Calculated properties

| Crystal | Symmetry | Method | Result |
|---|---|---|---|
| Ga2CrO5 | P-1 | r2SCAN+U | ρ 5.30 g cm⁻³; E_compound − E_competing phases 76 meV per atom |
| Ba5CAs2 | I4/m | r2SCAN | ΔEf -0.79 eV/atom |